First-principles data

Ba2SrAg6 [P6/mmm] | DFT (r2SCAN) (remark: metallic, and in good metals electrons carry most of the heat) | bulk over shear modulus 2.31 | longitudinal sound speed 3.05 km/s | transverse sound speed 1.60 km/s | mean sound speed 1.79 km/s | Debye temperature 174 K | minimum lattice thermal conductivity 0.37 W/(m K)